Calculated properties

[HISS] an O vacancy with added H near the interface of orthorhombic Hf0.5Zr0.5O2(100) on amorphous SiO2, 0.7 Å into the orthorhombic Hf0.5Zr0.5O2 from interface 1 (remark: one site in one model; a metastable level in HSE06; the passivant doesn't stay bonded at the defect; its depth differs with its charge; the same calculation in HSE06 missed its lab check): ε(+2/+1) − E_VBM (orthorhombic Hf0.5Zr0.5O2) = 2.50 eV
[LAK] F_O point defect in a-HfO2 sandwiched by W(110) contacts, 2.1 Å from the electrode's outer plane at interface 1, at a site bonded to 1 Hf + 3 W, 8.8×10¹³ per cm² (remark: one site in one model; the defect moves or rebonds away from this site; only its sign was checked against measurements): electron barrier shift (positive for an increase in effective work function) = 0.13 eV
[r²SCAN on r²SCAN+rVV10 geometries] vitreous Nb2O5, reaction Nb-O + H2O → Nb-OH + H-O of one molecule with one Nb-O bond, at the bond with the lowest transition state found (remark: barely checked against measurements; a learned potential made the glass; probably about 0.2 eV too low, to judge by coupled cluster on molecules; the search is unsure in glasses with a metal; the molecule may have easier ways to react; the attacked bond doesn't fully break): barrier to reaction from the molecule's energetically most favourable state beside the bond = 0.72 eV
[scalar-relativistic Hartree-Fock] isolated neutral Na–Re atom pair, lowest electronic state found, spin-unrestricted (remark: unlike r2SCAN's): difference between the numbers of majority- and minority-spin electrons at 2.6 Å = 6
[RPBE//rev-vdW-DF2] CH3 adsorbed on CH-precovered Ir(111) with 7.8 CH per nm², 1.03 nm² cell (remark: the same calculation in rev-vdW-DF2 missed its lab check on clean surfaces): adsorption energy ΔE_ads (exothermic negative) = -1.24 eV, change in adsorbate binding energy from the clean surface (positive = weakened, negative = strengthened) = 0.45 eV
[PBEsol on r²SCAN+rVV10 geometries] a free-standing (110) film of 6 cation layers cut from tetragonal (P42/nmc) HfO2, indexed on a 3.6 × 3.6 × 5.2 Å cell, with 3 H2O taken up on each face per 26 Å² cell (remark: the same calculation in r2SCAN+rVV10 missed its lab check): surface energy per unit area (mean of both faces, relative to the crystal and free H2O at 0 K) = -0.7 J/m2
[r²SCAN+rVV10] H/Si(100)-(2×1) at 1 ML coverage (one H on each dimerized Si), band of the N-C stretch of CH2 bonded to C and N (mixed with the rock of CH3 bonded to C; C-C stretch of CH3 bonded to C; the lower in wavenumber of 2 such; one mode per cell) at the reacting site after the step Si-H* + Hf(NEtMe)4 → Si-Hf(NEtMe)3* + HNEtMe, 1.2 nm² cell (remark: not checked against measurements; this method's intensities are noisy on Si and Ge, and weak ones by twofold or more; the product may have lower forms): absolute IR intensity A per cell (E-field perpendicular to the surface) = 0.0 km/mol
[B3LYP-D4/C-PCM] aqueous-phase hydrolysis by H2O of the Si–O bond of the SiO_xN_y model cluster Si(NH2)3-OSiH3, 3 further explicit waters, in pure water, associative path (remark: this method missed its lab check; probably overstates the barrier, as another protonated group would leave first): Gibbs free energy increase at 25 °C between the two points that define the ωB97M-V barrier = 85.5 kJ/mol
[PBE0-D3(BJ)//ωB97X-D3(BJ)] the gas-phase dissociative ionization e⁻ + AsH2(OSiMe3) → AsH(OSiMe3)⁺ + H + 2 e⁻ (remark: not checked against measurements): 0 K thermochemical limit for the reaction = 10.49 eV
[HSE06] cation-deficient wurtzite Al0.83Sc0.17N with 4.17% of cation sites vacant to compensate O on 12.5% of anion sites, stress-free, one quasi-random Al38Sc8N42O6 cell, single domain (remark: the same calculation in r2SCAN+rVV10 missed its lab check): piezoelectric strain constant d33 = 15.2 pm/V, piezoelectric strain constant d31 = -5.9 pm/V, piezoelectric strain constant d15 = -2.6 pm/V, substrate-clamped piezoelectric response d33,f along c = 9.32 pm/V
[r²SCAN+rVV10] a shorted capacitor of tetragonal (P4mm) BaTiO3 (001) between Al(001) electrodes, 17 cation planes thick, ending in TiO2, fcc Al strained to fit the film, abrupt single-domain model (remark: not checked against measurements): second in-plane principal strain ε_2 of the electrode lattice-matched to the film (tension positive) = -0.5 %, maximum principal strain of the electrode matched to the film (tensile positive) = -0.5 %
[r2SCAN] polar orthorhombic (Pca21) ZrO2 with Ba on 3.12% of the cation sites and compensating vacancies on 1.56% of the O sites, (111) film at 0% biaxial strain, one quasi-random Zr31BaO63 cell, uniform polarization reversal with the polar and spacer layers swapping roles (remark: not checked against measurements): ΔE_sw (switching barrier) = 50.9 meV per formula unit, E_reversed − E_initial (dopants fixed in place) = 27.3 meV per formula unit, P_s = ΔP/2 along the c axis = 46.6 μC/cm²